Computed values

Formula; Symmetry; System; Functional; Remark; Result
a-TiO2 (4.1 OH/nm²); -; "bis(ethylcyclopentadienyl)ruthenium adsorbed on a full inhibitor layer of acetylacetone (enol) (bound by Hacac + OH* → C5H7O2* + H2O; 2.0 per nm²), less one molecule per cell,, A = 1.46 nm² per cell"; transition-state theory on ωB97M-V//r2SCAN+rVV10; "not checked against measurements; one patch of a glass that a learned potential made; with estimated vibrations"; "Arrhenius desorption activation energy of the intact molecule at 250 °C 0.98 eV; decadic logarithm of the molecular desorption rate constant in s⁻¹ at 150 °C 6.5; decadic logarithm of the molecular desorption rate constant in s⁻¹ at 250 °C 8.8; decadic logarithm of the molecular desorption rate constant in s⁻¹ at 350 °C 10.3"
gaseous SeF5; -; name: selenium pentafluoride; ωB97X-D3(BJ); -; "zero point energy (ZPE) 0.340 eV; lowest harmonic wavenumber ν̃_min 174 cm-1; highest harmonic frequency 778 cm-1"
dissociative attachment process e + GeH3(NCO) → H + GeH2(NCO)⁻ in the gas phase; -; -; B2GP-PLYP-D3(BJ)//ωB97X-D3(BJ); not checked against measurements; 0 K thermochemical threshold energy 1.12 eV
YAG (Y3Al5O12); Ia-3d; W on Al's site, on the 16a site with 6 O neighbours at a mean 1.92 Å; r2SCAN; the spin is unsure; "number of unpaired electrons in the +3 charge state 0.0; number of unpaired electrons in the +2 charge state 1; number of unpaired electrons in the +1 charge state 2; number of unpaired electrons in the 0 charge state 3; number of unpaired electrons in the -1 charge state 2; m_loc(W), q = +2, PAW-sphere projection 0.84 Bohr magnetons"
amorphous multicomponent oxide with In, Ga and Zn cations in a mole ratio of 4:2:3; -; "In atom (neighbours O at 2.08, 2.12, 2.13, 2.24 and 2.25 Å; nearest metal Ga at 3.19 Å; 2.34 Å from the defect) at an O vacancy (charge +2; the missing O was bonded to 2 In and 1 Ga; nearest metals In at 2.3 Å, In at 2.3 Å, Ga at 2.4 Å, Zn at 2.6 Å and Zn at 3.4 Å)"; HSE06 on r2SCAN geometries; "such values missed their lab check, which had only other elements; a learned potential made the glass"; "C_Q(¹¹⁵In) -239 MHz; EFG asymmetry parameter η 0.80"
gas-phase IrClBr2 fragmenting into IrBr2 and atomic chlorine; -; -; B2GP-PLYP-D3(BJ)//ωB97X-D3(BJ); not checked against measurements; bond strength (BDE, 0 K) 2.62 eV
clean (0001) facet of Ru; -; "reaction HfCp(NMe2)3 → C11H22HfN3* + H* (by C-H scission; HfCp(NMe2)3 = (cyclopentadienyl)tris(dimethylamido)hafnium) at a full inhibitor layer of ethanethiol (bound by EtSH → C2H5S* + ½ H2; 6.3 per nm²), less one molecule per cell,, 1.57 nm² surface unit cell, gas-phase pressure of 10 Pa"; transition-state theory on rev-vdW-DF2//r2SCAN+rVV10; "not checked against measurements; an unconfirmed saddle; the inhibitors move aside, over an unknown barrier; with estimated vibrations"; "Arrhenius activation energy for reaction from the adsorbed state (250 °C) 1.86 eV; log10 of the forward rate constant from the adsorbed state (s⁻¹) at 250 °C -9.5; log10 of the fraction of impinging molecules that react at 250 °C -24.0"
quartz (silicon(IV) oxide); P3221, #154; C_O, charge +1, spin 1/2, about C1 symmetry, nucleus: C with 1 O at 1.38 Å and 2 Si at 1.84 to 1.85 Å, part of the defect and with the most spin; HSE06; this charge is never the stable one; "A(¹³C) principal value (smallest in magnitude) 39.4 MHz; principal ¹³C hyperfine coupling constant of intermediate magnitude 43.0 MHz; largest-magnitude principal value of the ¹³C hyperfine tensor 244 MHz; core contribution to A_iso(¹³C) -77.6 MHz"
clean Si(001)-(2×1) surface; -; band of the antisymmetric Si-Cl stretch of Cl bonded to Si (2 modes per cell) at the reacting site after the step SiHCl3(g) → SiCl3* + H* (at the two atoms of one dimer (bare Si and bare Si)), in-plane cell area of 2.4 nm²; PBEsol; "not checked against measurements; the product may have lower forms"; IR intensity per cell from the dynamic dipole normal to the surface 36 km/mol
InGaZnO4 in a low-density amorphous state at 5.24 g/cm³; -; "O atom (bonded to 1 Ga and 2 Zn; 3.24 Å from the defect) at an O vacancy holding one H (charge -1; as H on metal; the missing O was bonded to 1 In, 2 Ga and 1 Zn; nearest metals Zn at 1.6 Å, In at 2.0 Å, Ga at 2.3 Å, In at 3.2 Å and Ga at 3.4 Å)"; LAK on r2SCAN geometries; "such values missed their lab check; a learned potential made the glass; it may ionize in a larger cell; metals trap two of the electrons, and in HSE06 such forms are almost never as stable as charge +1"; ¹⁷O quadrupolar coupling constant C_Q 3.63 MHz
AlFI2(ads) → AlI2(ads) + F(ads) on Al-terminated Al3Ta(110); -; -; rev-vdW-DF2; -; "Al-F bond length in the transition state (breaking bond) 2.57 angstrom; imaginary frequency of the transition state (magnitude, rigid slab) 98 cm-1; net Bader charge of the adsorbate at the transition state -1.26 e; zero-point vibrational energy correction to the forward reaction barrier -0.02 eV"
bixbyite diindium trioxide; Ia-3, #206; Ge_In–N_O, charge 0, on the In site with 6 O at 2.18 Å, atom: Ge with 1 N at 1.92 Å and 5 O at 1.98 to 2.01 Å, part of the defect; r2SCAN ΔSCF; such values missed their lab check; "Ge 2p core-level binding energy shift relative to substitutional Ge on the In site in charge state +1 -0.71 eV; Ge 2p initial-state CLS vs. Ge_In (q = +1) -0.59 eV; final-state relaxation contribution to the Ge 2p BE shift (reference: Ge on the In sublattice at charge +1) -0.12 eV"
freestanding (111)-oriented HfO2 thin film 2 cation layers thick, cut from the ferroelectric orthorhombic Pca2_1 phase; -; polarization along c, H2O adsorbed on both sides, 4 per side per 45 Å² surface cell; PBEsol on r2SCAN+rVV10 geometries; "the same calculation in r2SCAN+rVV10 missed its lab check; includes the effect of the field from its faces' net charge"; mean H2O uptake energy per molecule, relative to the adsorbate-free film (negative if downhill) -1.154 eV
the gas-phase dissociative ionization e⁻ + SiMe2(OSiMe3)2 → CH3Si(O)(CH3)OSi(CH3)3 + SiMe3⁺ + 2 e⁻; -; parent molecule: octamethyltrisiloxane; ωB97M-V//ωB97X-D3(BJ); not checked against measurements; 0 K thermochemical threshold energy 12.02 eV
Si(001)-(2×1):Cl surface, apart from the reacting sites; -; reaction Cl* + H* → HCl(g) (recombinative desorption) at the two atoms of one dimer (Ge-Cl and Ge-H), A = 2.36 nm² per surface cell; r2SCAN+rVV10; not checked against measurements; "reaction energy to the separated products 2.11 eV; reaction energy ΔE before by-product desorption, products adsorbed 1.65 eV; energy needed to release the adsorbed product into the gas phase 0.46 eV"
HfO2/SiO2/(110) Si heterostructure; -; mean line of the regular Si atoms inside the amorphous SiO2 on the channel's upper face in a stack; PBEsol ΔSCF on HSE06 geometries; "one small model of the interface; includes this model's interface dipole"; Si 2p binding energy relative to the Si valence band maximum, calibrated to one measured line 102.64 eV
MoO2I2 on O/Mo(110) at an O precoverage of 10.7 atoms/nm²; -; in-plane cell area 1.12 nm²; rev-vdW-DF2; "this method missed its lab check on clean surfaces; the layer rearranges into a higher form than its reference, and a lower one may exist; it may split as it lands; the layer has a lower arrangement that the search missed"; "adsorption energy (negative values indicate binding) -3.39 eV; adsorption energy relative to that on the clean surface (positive = destabilized) 2.89 eV"
elementary step *OH → *H + *O on the Ni/Si-terminated (111) surface of NiSi; -; -; rev-vdW-DF2; not checked against measurements; ΔE of reaction with adsorbates at infinite separation -0.51 eV
amorphous hydrogenated silicon carbide (a-SiC:H) containing 42 at.% hydrogen (Si40C44H60 model); -; one NH3 molecule, guest stationary in the most stable position of one cell, its centre 2.28 Å from the nearest atom of the empty glass, nearest guest–host pair H–H at 1.97 Å; r2SCAN+rVV10; the glass is a bond-switching model; "overall charge on the molecule by Bader partitioning -0.01 e; longest molecular bond length 1.024 angstrom; Δr_max of the host atoms 0.15 angstrom; strain energy E_strain of the host glass 0.06 eV"
the gas-phase dissociation H2SO4 → HOSO3 + H; -; parent molecule: sulfuric acid; ωB97M-V//ωB97X-D3(BJ); not checked against measurements; bond strength (BDE, 0 K) 4.66 eV
the reaction CH2CHCHCH2* + O* → CH2CHCCH2* + OH* on Ir(211); -; -; harmonic transition-state theory on r2SCAN+rVV10//rev-vdW-DF2; the same calculation in rev-vdW-DF2 missed its lab check on barriers; "log10 of the forward rate constant in s⁻¹ at 200 °C, per site at unit coverages -10.2; log10 of the forward rate constant in s⁻¹ at 300 °C, per site at unit coverages -6.2; log10 of the forward rate constant in s⁻¹ at 400 °C, per site at unit coverages -3.3; log₁₀(k_−1/s⁻¹), reverse step, per site with θ = 1 for each reacting adsorbate, T = 300 °C -2.2"
α-diantimony tritelluride; -; H_i; r2SCAN+rVV10; -; "minimum H–Te interatomic distance in charge state +1 1.91 angstrom; minimum H–Sb interatomic distance in charge state -1 1.75 angstrom"
Cu(C3H2O4)2(H2O)³⁻ (aq); -; "T-shaped, singlet, ligand bound by 2 carboxyl O; ligand, in any protonation state: malonate"; ωB97M-V/SMD//B3LYP-D4 with no outer waters; -; "WBI(Cu–O_carboxyl) 0.22; WBI(Cu–OH₂) 0.05"
Zr-doped polar orthorhombic (Pca2_1) HfO2 with Zr on 50% of cation sites, the dopants filling adjacent cation planes normal to the polar phase's c axis in turn; -; σ = 0, Hf16Zr16O64 supercell; HSE06 on r2SCAN+rVV10 geometries; -; computed energy band gap (counting any defect levels) 5.6 eV
amorphous multicomponent oxide with In, Ga and Zn cations in a mole ratio of 1:3:2; -; "Ga atom (with a share of the trapped electrons; neighbours O at 1.85, 1.89 and 1.95 Å; nearest metal Ga at 2.54 Å; 2.38 Å from the defect) at interstitial H (charge -1; as a hydroxyl; nearest metals Ga at 2.4 Å, In at 2.7 Å, In at 2.8 Å, Ga at 3.1 Å and Zn at 3.4 Å)"; LAK ΔSCF on r2SCAN geometries; "not checked against measurements; a learned potential made the glass; metals trap two of the electrons, and in HSE06 such forms are almost never as stable as charge +1; without the cell's charged background, about 0.2 eV higher per unit of positive charge"; Ga 2p core-level shift (CLS) from the mean Ga binding energy in the pristine film -0.51 eV
amorphous In-Ga-O with In:Ga = 1:1; -; "Ga atom (bonded to 4 O; 3.58 Å from the defect) at an O vacancy (charge 0; the missing O was bonded to 1 In and 2 Ga; nearest metals Ga at 1.5 Å, Ga at 1.6 Å, In at 2.3 Å, In at 3.5 Å and Ga at 3.6 Å)"; r2SCAN; "not checked against measurements; a learned potential made the glass; includes a lasting rearrangement of the glass; with the core hole its sign may differ"; "Ga 1s binding energy shift in the initial-state approximation, relative to the Ga mean in the pristine film 0.09 eV; defect-induced initial-state shift in the Ga 1s binding energy of the same atom 0.03 eV"
amorphous Ga-Zn-O with Ga:Zn = 1:2; -; "H atom (of a hydroxyl; nearest O at 0.980 and 1.97 Å; its O has Zn at 1.97 Å (which has 4 O), Zn at 2.01 Å (5 O), Zn at 2.05 Å (4 O)) at interstitial H (charge +1; as a hydroxyl; nearest metals Zn at 2.3 Å, Zn at 2.4 Å, Ga at 2.5 Å, Zn at 2.5 Å and Zn at 2.6 Å)"; HSE06 on r2SCAN geometries; "such values missed their lab check, which had only other elements; a learned potential made the glass"; "C_Q (e²qQ/h) of ²H 0.249 MHz; EFG asymmetry parameter η 0.05"
ZrSi2; Cmcm; interstitial P; r2SCAN; "not checked against measurements; a host atom left its site as it relaxed"; "formation energy above that of the most favorable P site, at the Zr-rich extreme where the formation energy of a native defect falls to zero 3.85 eV; formation energy above that of the most favorable P site, at the Si-rich extreme where the formation energy of a native defect falls to zero 2.28 eV; defect formation energy relative to the lowest-energy P site, with chemical potentials halfway between their extremes 3.06 eV"
cubic copper; Fm-3m, #225; freestanding 3.1 nm (111) film, 15 layers of atoms, upper face decorated with ordered nitrogen adatoms at an areal density of 9 nm⁻²; RPBE on rescaled r2SCAN geometries; -; Fermi-level DOS normalized per conductor atom 0.334 states/(eV atom)
CFCl⁺ + I + 2e⁻ channel in electron ionization of gaseous CFClI; -; -; CCSD(T)//ωB97X-D3(BJ); not checked against measurements; 0 K thermochemical threshold energy 11.31 eV
AlHCl2(ads) → AlCl2(ads) + H(ads) on Al-terminated RuAl(100); -; -; RPBE//rev-vdW-DF2; -; "activation energy from the adsorbed reactant 1.06 eV; transition-state level on the energy profile, with the gas-phase reactant as zero -0.77 eV"
free-standing (010) slab of antipolar orthorhombic (Pbca) ZrO2 with 6 cation layers; -; hkl in the 10.1 × 5.3 × 5.1 Å cell setting, 5 H2O/51 Å² adsorbed on each face; r2SCAN+rVV10; not checked against measurements; "mean Bader charge of the cations in cation layer 1, counted inward from the surface and averaged over the two faces 2.70 e; mean Bader charge of the cations in cation layer 2, counted inward from the surface and averaged over the two faces 2.68 e; mean Bader charge of the cations in cation layer 3, counted inward from the surface and averaged over the two faces 2.68 e"